Calculations on chromium tungsten molybdenum nitride (Cr2WMoN4) [Pmm2, no. 25] (+1.5% isotropic strain within the (001) plane) with DFT (r2SCAN) yield a magnetic moment per atom of 0.47 μ_B/atom.